Mo3Ni2N (P4132) (r2SCAN structure) was studied in r²SCAN + Boltzmann transport with a constant mean free path (remark: this method missed its lab check; may not be converged; the bands' parts of the mean Hall coefficient nearly cancel, so unequal scattering could change even its sign), where its single-band carrier concentration at 295 K from the absolute value of the mean RH equals 5.40 ×10²² cm⁻³ and its Hall mobility per nm of mean free path at 295 K equals 0.284 cm²/Vs.
Within HSE06 + Boltzmann transport with a constant mean free path, intermetallic BaIrIn4 (Pmma) (r2SCAN structure, axes b < c < a) (remark: the same calculation in r2SCAN missed its lab check) is found to have a single-band carrier concentration at 295 K from the absolute value of the mean RH of 0.591 ×10²² cm⁻³ and a Hall mobility per nm of mean free path at 295 K of 3.78 cm²/Vs.